WC gives Zn2Cd3SSe4 (space group #44) a calculated lowest direct bandgap of 0.715 eV.

r²SCAN gives Mg4Zn4S7Se (space group #156) a calculated lowest direct bandgap of 2.621 eV.

r²SCAN predicts that LaGaF6 (space group #148) (lattice fixed to that of LaRhF6) (remark: doubtful: it relaxed to a cell whose proportions differ from the given one's by over 8%) has a calculated lowest direct bandgap of 7.253 eV.

RS-DDH gives AlBN2 (space group P-4m2) (+1.5% shear strain between [100] and [001]) a calculated lowest direct bandgap of 4.805 eV.

HSE predicts that In3AsS3 (space group #8) (uniaxial strain ∥ [001]: +3%) has a calculated lowest direct bandgap of 1.083 eV, a ΔE vs. the undeformed cell of 3.897 meV atom⁻¹ and a longitudinal stress in uniaxial tension (+) or compression (−) of 1.479 GPa.

B3PW91 predicts that Ba2SrPbPt2O6 (space group Cm) (+1.6% biaxial strain in the (010) plane) has a calculated lowest direct bandgap of 2.525 eV.

HSE06+D3(BJ) gives rhombohedral bismuth telluride a calculated lowest direct bandgap of 0.841 eV. In the lab, Bi2Te3 (R-3m) shows a smallest direct gap of 0.18 eV.

MN15 predicts that Te2Se (space group #160) (biaxially strained by +1.2% in the (0001) plane) has a calculated lowest direct bandgap of 1.851 eV.